Computed values

HSE06 on r²SCAN geometries gives an In atom (neighbours O at 2.06, 2.09, 2.16 and 2.24 Å; H at 2.25 Å; nearest metal Zn at 3.06 Å; 2.02 Å from the defect) at an O vacancy holding one H (charge 0; as H on metal; the missing O was bonded to 2 In and 1 Ga; nearest metals In at 1.7 Å, In at 2.0 Å, Ga at 2.2 Å, Zn at 3.4 Å and Zn at 3.5 Å) in amorphous indium gallium zinc oxide with an atomic ratio of In:Ga:Zn = 1:3:2 (remark: not checked against measurements; a learned potential made the glass; this method's Ga and In couplings were 30 to 70% too small in two measured radicals; the isotropic part lacks core polarization; this form is never the stable one in HSE06) an A_iso(¹¹⁵In) of 553 MHz, a principal ¹¹⁵In hyperfine coupling constant of least magnitude of 524 MHz, an intermediate-magnitude principal value of the ¹¹⁵In hyperfine tensor of 527 MHz and a principal value of A(¹¹⁵In) with the largest magnitude of 610 MHz.

DFT-r2SCAN gives an In atom (neighbours O at 2.11, 2.13, 2.16, 2.17, 2.30 and 2.35 Å; nearest metal Zn at 3.06 Å; 4.73 Å from the defect) at an O vacancy holding one H (charge 0; as H on metal; the missing O was bonded to 2 In and 1 Ga; nearest metals Ga at 1.7 Å, In at 2.3 Å, In at 3.3 Å, Ga at 3.5 Å and Zn at 3.7 Å) in a-InGaZnO4 obtained at a quenching rate of 270 K ps⁻¹ (remark: not checked against measurements; a learned potential made the glass; this method's Ga and In couplings were 30 to 70% too small in two measured radicals; the isotropic part lacks core polarization; this form is never the stable one in HSE06) an A_iso(¹¹⁵In) of 71.4 MHz, a principal ¹¹⁵In hyperfine coupling constant of least magnitude of 69.3 MHz, an intermediate-magnitude principal value of the ¹¹⁵In hyperfine tensor of 69.5 MHz and a principal value of A(¹¹⁵In) with the largest magnitude of 75.4 MHz.

DFT-r2SCAN gives an In atom (neighbours O at 2.03, 2.08, 2.09 and 2.11 Å; nearest metal Zn at 2.98 Å; 2.65 Å from the defect) at interstitial H (charge 0; as H on metal; nearest metals Zn at 1.7 Å, Zn at 1.9 Å, In at 2.1 Å, In at 2.7 Å and Zn at 3.1 Å) in amorphous In-Zn oxide (In:Zn = 1:3) (remark: a learned potential made the glass; the structure isn't a minimum in HSE06; this method's Ga and In couplings were 30 to 70% too small in two measured radicals; the isotropic part lacks core polarization; this form is never the stable one in HSE06) an A_iso(¹¹⁵In) of -53.0 MHz, a principal ¹¹⁵In hyperfine coupling constant of least magnitude of -51.7 MHz, an intermediate-magnitude principal value of the ¹¹⁵In hyperfine tensor of -53.1 MHz and a principal value of A(¹¹⁵In) with the largest magnitude of -54.3 MHz.

LAK on r²SCAN geometries predicts that an In atom (neighbours O at 2.08, 2.09, 2.21, 2.22, 2.23 and 2.34 Å; nearest metal In at 3.14 Å; 4.95 Å from the defect) at an O vacancy (charge +1; the missing O was bonded to 3 Ga; nearest metals Ga at 1.9 Å, Ga at 2.1 Å, Ga at 2.3 Å, Ga at 3.3 Å and In at 3.4 Å) in amorphous In-Ga oxide (In:Ga = 1:1) (remark: not checked against measurements; a learned potential made the glass; the structure isn't a minimum in HSE06; it may ionize in a larger cell; the isotropic part lacks core polarization; this form is never the stable one in HSE06) has an A_iso(¹¹⁵In) of 99.0 MHz, a principal ¹¹⁵In hyperfine coupling constant of least magnitude of 95.0 MHz, an intermediate-magnitude principal value of the ¹¹⁵In hyperfine tensor of 95.0 MHz and a principal value of A(¹¹⁵In) with the largest magnitude of 106 MHz.

DFT-r2SCAN gives an In atom (neighbours O at 2.06, 2.10, 2.11, 2.27 and 2.27 Å; nearest metal Zn at 3.03 Å; 2.48 Å from the defect) at an O vacancy (charge +1; the missing O was bonded to 3 In and 1 Zn; nearest metals In at 2.3 Å, Zn at 2.5 Å, In at 2.5 Å, In at 2.6 Å and In at 3.0 Å) in amorphous In-Ga-Zn oxide (In:Ga:Zn = 1:3:6) (remark: not checked against measurements; a learned potential made the glass; it may ionize in a larger cell; this method's Ga and In couplings were 30 to 70% too small in two measured radicals; the isotropic part lacks core polarization; this form is never the stable one in HSE06) an A_iso(¹¹⁵In) of 139 MHz, a principal ¹¹⁵In hyperfine coupling constant of least magnitude of 138 MHz, an intermediate-magnitude principal value of the ¹¹⁵In hyperfine tensor of 138 MHz and a principal value of A(¹¹⁵In) with the largest magnitude of 142 MHz.

DFT-r2SCAN gives an In atom (neighbours O at 2.03, 2.09, 2.10, 2.15 and 2.24 Å; nearest metal In at 3.21 Å; 5.12 Å from the defect) at an O vacancy (charge +1; the missing O was bonded to 4 In; nearest metals In at 2.0 Å, In at 2.3 Å, In at 2.6 Å, In at 3.4 Å and In at 3.9 Å) in amorphous indium gallium oxide with an atomic In:Ga ratio of 3:1 (remark: not checked against measurements; a learned potential made the glass; it may ionize in a larger cell; this method's Ga and In couplings were 30 to 70% too small in two measured radicals; the isotropic part lacks core polarization; this form is never the stable one in HSE06) an A_iso(¹¹⁵In) of 114 MHz, a principal ¹¹⁵In hyperfine coupling constant of least magnitude of 111 MHz, an intermediate-magnitude principal value of the ¹¹⁵In hyperfine tensor of 112 MHz and a principal value of A(¹¹⁵In) with the largest magnitude of 118 MHz.

HSE06 on r²SCAN geometries predicts that an In atom (neighbours O at 2.07, 2.08, 2.10 and 2.26 Å; nearest metal Zn at 2.98 Å; 2.16 Å from the defect) at an O vacancy (charge +1; the missing O was bonded to 3 In; nearest metals In at 1.9 Å, In at 2.2 Å, In at 2.9 Å, Zn at 3.1 Å and Zn at 3.2 Å) in amorphous indium zinc oxide with an atomic In:Zn ratio of 1:5 (remark: not checked against measurements; a learned potential made the glass; it may ionize in a larger cell; this method's Ga and In couplings were 30 to 70% too small in two measured radicals; the isotropic part lacks core polarization; this form is never the stable one in HSE06) has an A_iso(¹¹⁵In) of 1116 MHz, a principal ¹¹⁵In hyperfine coupling constant of least magnitude of 1063 MHz, an intermediate-magnitude principal value of the ¹¹⁵In hyperfine tensor of 1068 MHz and a principal value of A(¹¹⁵In) with the largest magnitude of 1216 MHz.

HSE06 on r²SCAN geometries gives an In atom (neighbours O at 2.09, 2.10, 2.10, 2.18 and 2.24 Å; nearest metal Ga at 3.06 Å; 2.33 Å from the defect) at an O vacancy (charge +1; the missing O was bonded to 3 In; nearest metals In at 1.9 Å, In at 2.1 Å, In at 2.3 Å, In at 3.4 Å and In at 3.4 Å) in amorphous indium gallium oxide with an atomic In:Ga ratio of 2:1 (remark: not checked against measurements; a learned potential made the glass; this method's Ga and In couplings were 30 to 70% too small in two measured radicals; the isotropic part lacks core polarization; this form is never the stable one in HSE06) an A_iso(¹¹⁵In) of 72.3 MHz, a principal ¹¹⁵In hyperfine coupling constant of least magnitude of 69.6 MHz, an intermediate-magnitude principal value of the ¹¹⁵In hyperfine tensor of 70.4 MHz and a principal value of A(¹¹⁵In) with the largest magnitude of 77.1 MHz.

HSE06 on r²SCAN geometries gives an In atom (neighbours O at 2.10, 2.13, 2.15, 2.22 and 2.23 Å; nearest metal Ga at 2.99 Å; 4.42 Å from the defect) at an O vacancy (charge +1; the missing O was bonded to 3 In; nearest metals In at 1.8 Å, In at 2.1 Å, In at 2.3 Å, In at 3.1 Å and Ga at 3.3 Å) in amorphous indium gallium zinc oxide with an atomic ratio of In:Ga:Zn = 2:1:1 (remark: not checked against measurements; a learned potential made the glass; it may ionize in a larger cell; this method's Ga and In couplings were 30 to 70% too small in two measured radicals; the isotropic part lacks core polarization; this form is never the stable one in HSE06) an A_iso(¹¹⁵In) of 324 MHz, a principal ¹¹⁵In hyperfine coupling constant of least magnitude of 316 MHz, an intermediate-magnitude principal value of the ¹¹⁵In hyperfine tensor of 316 MHz and a principal value of A(¹¹⁵In) with the largest magnitude of 338 MHz.

HSE06 on r²SCAN geometries predicts that an In atom (neighbours O at 2.07, 2.14, 2.24, 2.24, 2.26 and 2.33 Å; nearest metal In at 3.20 Å; 5.22 Å from the defect) at an O vacancy (charge +1; the missing O was bonded to 3 In; nearest metals In at 2.0 Å, In at 2.1 Å, In at 2.5 Å, In at 3.4 Å and In at 3.7 Å) in amorphous In2O3 (a-In2O3) (remark: not checked against measurements; a learned potential made the glass; this method's Ga and In couplings were 30 to 70% too small in two measured radicals; the isotropic part lacks core polarization; this form is never the stable one in HSE06) has an A_iso(¹¹⁵In) of 53.1 MHz, a principal ¹¹⁵In hyperfine coupling constant of least magnitude of 51.4 MHz, an intermediate-magnitude principal value of the ¹¹⁵In hyperfine tensor of 51.5 MHz and a principal value of A(¹¹⁵In) with the largest magnitude of 56.3 MHz.

LAK on r²SCAN geometries gives an In atom (neighbours O at 2.09, 2.12, 2.20, 2.28 and 2.40 Å; nearest metal Zn at 3.21 Å; 2.24 Å from the defect) at an O vacancy (charge +1; the missing O was bonded to 2 In and 1 Ga; nearest metals Ga at 1.8 Å, In at 2.2 Å, In at 2.2 Å, Ga at 3.3 Å and Ga at 3.5 Å) in amorphous indium gallium zinc oxide with an atomic ratio of In:Ga:Zn = 1:1:2 (remark: not checked against measurements; a learned potential made the glass; it may ionize in a larger cell; the isotropic part lacks core polarization; this form is never the stable one in HSE06) an A_iso(¹¹⁵In) of 768 MHz, a principal ¹¹⁵In hyperfine coupling constant of least magnitude of 734 MHz, an intermediate-magnitude principal value of the ¹¹⁵In hyperfine tensor of 740 MHz and a principal value of A(¹¹⁵In) with the largest magnitude of 828 MHz.

DFT-r2SCAN predicts that an In atom (neighbours O at 2.13, 2.17, 2.18 and 2.18 Å; nearest metal Zn at 3.11 Å; 2.03 Å from the defect) with the most spin in its sphere at an O vacancy holding one H (charge 0; as H on metal; the missing O was bonded to 2 In and 1 Zn; nearest metals In at 2.0 Å, In at 2.0 Å, Zn at 3.0 Å, Zn at 3.3 Å and In at 3.7 Å) in amorphous indium zinc oxide with an atomic In:Zn ratio of 2:1 (remark: not checked against measurements; a learned potential made the glass; it may ionize in a larger cell; this method's Ga and In couplings were 30 to 70% too small in two measured radicals; the isotropic part lacks core polarization; this form is never the stable one in HSE06) has an A_iso(¹¹⁵In) of 4454 MHz, a principal ¹¹⁵In hyperfine coupling constant of least magnitude of 4366 MHz, an intermediate-magnitude principal value of the ¹¹⁵In hyperfine tensor of 4369 MHz and a principal value of A(¹¹⁵In) with the largest magnitude of 4628 MHz.

DFT-r2SCAN gives an In atom (neighbours O at 2.14, 2.14, 2.15 and 2.16 Å; nearest metal In at 3.15 Å; 1.99 Å from the defect) with the most spin in its sphere at an O vacancy (charge +1; the missing O was bonded to 4 In; nearest metals In at 2.0 Å, In at 2.3 Å, In at 2.4 Å, In at 2.6 Å and In at 3.7 Å) in amorphous indium gallium zinc oxide with an atomic ratio of In:Ga:Zn = 5:1:3 (remark: not checked against measurements; a learned potential made the glass; it may ionize in a larger cell; this method's Ga and In couplings were 30 to 70% too small in two measured radicals; the isotropic part lacks core polarization; this form is never the stable one in HSE06) an A_iso(¹¹⁵In) of 3403 MHz, a principal ¹¹⁵In hyperfine coupling constant of least magnitude of 3311 MHz, an intermediate-magnitude principal value of the ¹¹⁵In hyperfine tensor of 3312 MHz and a principal value of A(¹¹⁵In) with the largest magnitude of 3587 MHz.

HSE06 on r²SCAN geometries gives an In atom (neighbours O at 2.15, 2.16, 2.18, 2.23, 2.24 and 2.38 Å; nearest metal Ga at 3.04 Å; 5.19 Å from the defect) at an O vacancy (charge +1; the missing O was bonded to 1 In, 1 Ga and 1 Zn; nearest metals In at 1.9 Å, Zn at 2.2 Å, Ga at 2.8 Å, Zn at 3.1 Å and Zn at 3.3 Å) in amorphous indium gallium zinc oxide with an atomic ratio of In:Ga:Zn = 1:1:4 (remark: not checked against measurements; a learned potential made the glass; it may ionize in a larger cell; this method's Ga and In couplings were 30 to 70% too small in two measured radicals; the isotropic part lacks core polarization; this form is never the stable one in HSE06) an A_iso(¹¹⁵In) of 137 MHz, a principal ¹¹⁵In hyperfine coupling constant of least magnitude of 135 MHz, an intermediate-magnitude principal value of the ¹¹⁵In hyperfine tensor of 135 MHz and a principal value of A(¹¹⁵In) with the largest magnitude of 139 MHz.

LAK on r²SCAN geometries gives an In atom (neighbours O at 2.03, 2.09, 2.10, 2.19 and 2.29 Å; nearest metal Zn at 3.12 Å; 4.39 Å from the defect) at an O vacancy (charge +1; the missing O was bonded to 3 Ga; nearest metals Ga at 1.8 Å, Ga at 2.4 Å, Ga at 2.8 Å, Ga at 2.9 Å and Ga at 3.1 Å) in amorphous indium gallium zinc oxide with an atomic ratio of In:Ga:Zn = 1:4:1 (remark: not checked against measurements; a learned potential made the glass; the isotropic part lacks core polarization; this form is never the stable one in HSE06) an A_iso(¹¹⁵In) of 54.2 MHz, a principal ¹¹⁵In hyperfine coupling constant of least magnitude of 51.0 MHz, an intermediate-magnitude principal value of the ¹¹⁵In hyperfine tensor of 51.7 MHz and a principal value of A(¹¹⁵In) with the largest magnitude of 60.0 MHz.

DFT-r2SCAN gives an In atom (neighbours O at 2.06, 2.10, 2.15, 2.18 and 2.21 Å; nearest metal Zn at 3.07 Å; 4.63 Å from the defect) at an O vacancy holding one H (charge 0; as H on metal; the missing O was bonded to 2 In and 2 Zn; nearest metals Zn at 1.9 Å, In at 2.0 Å, Zn at 2.0 Å, In at 2.5 Å and In at 3.5 Å) in amorphous indium gallium zinc oxide with an atomic ratio of In:Ga:Zn = 2:1:3 (remark: not checked against measurements; a learned potential made the glass; it may ionize in a larger cell; this method's Ga and In couplings were 30 to 70% too small in two measured radicals; the isotropic part lacks core polarization; this form is never the stable one in HSE06) an A_iso(¹¹⁵In) of 109 MHz, a principal ¹¹⁵In hyperfine coupling constant of least magnitude of 108 MHz, an intermediate-magnitude principal value of the ¹¹⁵In hyperfine tensor of 109 MHz and a principal value of A(¹¹⁵In) with the largest magnitude of 111 MHz.

HSE06 on r²SCAN geometries gives an In atom (neighbours O at 2.10, 2.16, 2.19, 2.20 and 2.23 Å; nearest metal Zn at 2.95 Å; 2.63 Å from the defect) at an O vacancy holding one H (charge 0; as H on metal; the missing O was bonded to 1 In and 3 Zn; nearest metals In at 1.9 Å, Zn at 1.9 Å, In at 2.4 Å, In at 2.6 Å and Zn at 3.2 Å) in amorphous indium zinc oxide with an atomic In:Zn ratio of 1:2 (remark: not checked against measurements; a learned potential made the glass; it may ionize in a larger cell; this method's Ga and In couplings were 30 to 70% too small in two measured radicals; the isotropic part lacks core polarization; this form is never the stable one in HSE06) an A_iso(¹¹⁵In) of 51.8 MHz, a principal ¹¹⁵In hyperfine coupling constant of least magnitude of 48.1 MHz, an intermediate-magnitude principal value of the ¹¹⁵In hyperfine tensor of 48.7 MHz and a principal value of A(¹¹⁵In) with the largest magnitude of 58.6 MHz.

HSE06 on r²SCAN geometries predicts that an In atom (neighbours O at 2.09, 2.14, 2.14 and 2.14 Å; nearest metal Ga at 3.13 Å; 1.73 Å from the defect) with the most spin in its sphere at an O vacancy holding one H (charge 0; as H on metal; the missing O was bonded to 1 In and 2 Ga; nearest metals In at 1.7 Å, Ga at 1.8 Å, In at 2.7 Å, Ga at 2.8 Å and Ga at 3.3 Å) in amorphous indium gallium zinc oxide with an atomic ratio of In:Ga:Zn = 1:2:1 (remark: not checked against measurements; a learned potential made the glass; it may ionize in a larger cell; this method's Ga and In couplings were 30 to 70% too small in two measured radicals; the isotropic part lacks core polarization; this form is never the stable one in HSE06) has an A_iso(¹¹⁵In) of 2393 MHz, a principal ¹¹⁵In hyperfine coupling constant of least magnitude of 2328 MHz, an intermediate-magnitude principal value of the ¹¹⁵In hyperfine tensor of 2331 MHz and a principal value of A(¹¹⁵In) with the largest magnitude of 2522 MHz.

HSE06 on r²SCAN geometries predicts that an In atom (neighbours O at 2.13, 2.14, 2.16, 2.20, 2.31 and 2.43 Å; nearest metal Zn at 3.11 Å; 4.53 Å from the defect) at an O vacancy (charge +1; the missing O was bonded to 3 In and 1 Zn; nearest metals In at 2.1 Å, In at 2.5 Å, Zn at 2.6 Å, In at 2.9 Å and Zn at 3.4 Å) in amorphous indium zinc oxide with an atomic In:Zn ratio of 1:1 (remark: not checked against measurements; a learned potential made the glass; it may ionize in a larger cell; this method's Ga and In couplings were 30 to 70% too small in two measured radicals; the isotropic part lacks core polarization; this form is never the stable one in HSE06) has an A_iso(¹¹⁵In) of 102 MHz, a principal ¹¹⁵In hyperfine coupling constant of least magnitude of 99.0 MHz, an intermediate-magnitude principal value of the ¹¹⁵In hyperfine tensor of 100 MHz and a principal value of A(¹¹⁵In) with the largest magnitude of 108 MHz.

HSE06 on r²SCAN geometries predicts that an In atom (neighbours O at 2.06, 2.09, 2.10, 2.32 and 2.41 Å; nearest metal Ga at 3.03 Å; 2.15 Å from the defect) at an O vacancy (charge +1; the missing O was bonded to 3 In; nearest metals In at 2.0 Å, In at 2.1 Å, In at 2.5 Å, Zn at 3.4 Å and Ga at 3.5 Å) in amorphous indium gallium zinc oxide with an atomic ratio of In:Ga:Zn = 2:3:1 (remark: not checked against measurements; a learned potential made the glass; this method's Ga and In couplings were 30 to 70% too small in two measured radicals; the isotropic part lacks core polarization; this form is never the stable one in HSE06) has an A_iso(¹¹⁵In) of 964 MHz, a principal ¹¹⁵In hyperfine coupling constant of least magnitude of 930 MHz, an intermediate-magnitude principal value of the ¹¹⁵In hyperfine tensor of 935 MHz and a principal value of A(¹¹⁵In) with the largest magnitude of 1028 MHz.

HSE06 on r²SCAN geometries gives an In atom (neighbours O at 2.08, 2.08, 2.13, 2.20 and 2.22 Å; nearest metal Ga at 3.18 Å; 4.36 Å from the defect) at an O vacancy (charge +1; the missing O was bonded to 3 In and 1 Ga; nearest metals Ga at 1.7 Å, In at 2.2 Å, In at 2.5 Å, In at 2.9 Å and In at 3.4 Å) in amorphous indium gallium zinc oxide with an atomic ratio of In:Ga:Zn = 3:1:1 (remark: not checked against measurements; a learned potential made the glass; this method's Ga and In couplings were 30 to 70% too small in two measured radicals; the isotropic part lacks core polarization; this form is never the stable one in HSE06) an A_iso(¹¹⁵In) of 47.8 MHz, a principal ¹¹⁵In hyperfine coupling constant of least magnitude of 47.2 MHz, an intermediate-magnitude principal value of the ¹¹⁵In hyperfine tensor of 47.8 MHz and a principal value of A(¹¹⁵In) with the largest magnitude of 48.5 MHz.

HSE06 on r²SCAN geometries gives an In atom (neighbours O at 2.03, 2.05, 2.17, 2.19 and 2.43 Å; H at 2.31 Å; nearest metal Zn at 2.91 Å; 2.31 Å from the defect) at interstitial H (charge 0; as H on metal; nearest metals Zn at 1.8 Å, In at 2.3 Å, In at 2.8 Å, Zn at 3.0 Å and Ga at 3.1 Å) in amorphous indium gallium zinc oxide with an atomic ratio of In:Ga:Zn = 3:1:2 (remark: a learned potential made the glass; the structure isn't a minimum in HSE06; this method's Ga and In couplings were 30 to 70% too small in two measured radicals; the isotropic part lacks core polarization; this form is never the stable one in HSE06) an A_iso(¹¹⁵In) of -137 MHz, a principal ¹¹⁵In hyperfine coupling constant of least magnitude of -125 MHz, an intermediate-magnitude principal value of the ¹¹⁵In hyperfine tensor of -141 MHz and a principal value of A(¹¹⁵In) with the largest magnitude of -145 MHz.

LAK on r²SCAN geometries gives an In atom (neighbours O at 2.09, 2.17, 2.17, 2.19 and 2.26 Å; nearest metal Ga at 3.04 Å; 2.43 Å from the defect) at an O vacancy (charge +1; the missing O was bonded to 2 In and 1 Ga; nearest metals Ga at 1.9 Å, In at 2.1 Å, In at 2.4 Å, Ga at 3.0 Å and Ga at 3.4 Å) in amorphous In-Ga oxide (In:Ga = 1:2) (remark: not checked against measurements; a learned potential made the glass; the isotropic part lacks core polarization; this form is never the stable one in HSE06) an A_iso(¹¹⁵In) of 29.3 MHz, a principal ¹¹⁵In hyperfine coupling constant of least magnitude of 27.0 MHz, an intermediate-magnitude principal value of the ¹¹⁵In hyperfine tensor of 28.7 MHz and a principal value of A(¹¹⁵In) with the largest magnitude of 32.0 MHz.

DFT-r2SCAN gives an In atom (neighbours O at 2.10, 2.11, 2.17, 2.22, 2.24 and 2.39 Å; nearest metal Ga at 2.88 Å; 4.55 Å from the defect) at an O vacancy (charge +1; the missing O was bonded to 1 In and 2 Ga; nearest metals Ga at 2.1 Å, In at 2.1 Å, Ga at 2.6 Å, Ga at 2.9 Å and Ga at 3.4 Å) in amorphous indium gallium oxide with an atomic In:Ga ratio of 1:5 (remark: not checked against measurements; a learned potential made the glass; it may ionize in a larger cell; this method's Ga and In couplings were 30 to 70% too small in two measured radicals; the isotropic part lacks core polarization; this form is never the stable one in HSE06) an A_iso(¹¹⁵In) of 203 MHz, a principal ¹¹⁵In hyperfine coupling constant of least magnitude of 202 MHz, an intermediate-magnitude principal value of the ¹¹⁵In hyperfine tensor of 203 MHz and a principal value of A(¹¹⁵In) with the largest magnitude of 204 MHz.

HSE06 on r²SCAN geometries gives an In atom (neighbours O at 2.08, 2.11, 2.12, 2.13 and 2.19 Å; nearest metal Ga at 3.07 Å; 4.79 Å from the defect) at an O vacancy (charge +1; the missing O was bonded to 2 In and 1 Ga; nearest metals Ga at 1.6 Å, In at 2.0 Å, Zn at 3.2 Å, Zn at 3.3 Å and In at 3.3 Å) in amorphous indium gallium zinc oxide with an atomic ratio of In:Ga:Zn = 5:1:6 (remark: not checked against measurements; a learned potential made the glass; this method's Ga and In couplings were 30 to 70% too small in two measured radicals; the isotropic part lacks core polarization; this form is never the stable one in HSE06) an A_iso(¹¹⁵In) of 23.1 MHz, a principal ¹¹⁵In hyperfine coupling constant of least magnitude of 20.6 MHz, an intermediate-magnitude principal value of the ¹¹⁵In hyperfine tensor of 20.9 MHz and a principal value of A(¹¹⁵In) with the largest magnitude of 27.8 MHz.